Simulation summary

The (100) surface of ZrMnGe [Pnma] (ending in Zr over Mn) was studied in r²SCAN, where its mean in-plane tensile surface stress equals 0.3 N/m.
Within r²SCAN, orthorhombic ordered Sc$_{0.5}$Al$_{0.5}$N(110) surface [#26] (terminated by ScAlN$_2$ over ScAlN$_2$, from the bulk band edges) is found to have an E$_{vac}$ − E$_{CBM}$ of 1.1 eV.
Within r²SCAN, the (10-10) surface of YCuIn [P-62m] (ending in half a plane of YCuIn over In) is found to have a work function φ of 3.9 eV.
Within r²SCAN, chiolite Na$_5$Al$_3$F$_{14}$(100) surface (terminated by a half layer of F over 2 Na, from the bulk band edges) is found to have an E$_{vac}$ − E$_{VBM}$ of 7.8 eV.
Within HSE, the Si-Be pair (SiAs–BeGa) in cubic GaAs is found to have a total magnetic moment in charge state 0 of 0 μ_B, a total magnetic moment in charge state -1 of 1 μ_B and a total magnetic moment in charge state -2 of 0 μ_B.
A Sn atom occupying an In lattice site (SnIn) in tetragonal ordered AgIn$_{0.5}$Ga$_{0.5}$S$_2$ [#82] was studied in r2SCAN with HSE06 band edges (remark: further charges may be stable), where its number of unpaired spins in charge state +1 equals 0.00 and its number of unpaired spins in charge state 0 equals 1.
Within r2SCAN+rVV10 with HSE06 band edges, a F atom occupying a Te lattice site (FTe) in hexagonal GaTe is found to have a zero-phonon line (ZPL) for electron capture at q = 0 of 0.72 eV and an E$_{rel}$ (e⁻ capture at q = 0) of 0.75 eV.
The Zn vacancy (VZn) in ecandrewsite (ZnTiO$_3$) was studied in r2SCAN with HSE06 band edges (remark: further charges may be stable), where its number of unpaired spins in charge state +3 equals 1, its number of unpaired spins in charge state +2 equals 2 and its number of unpaired spins in charge state -2 equals 0.00.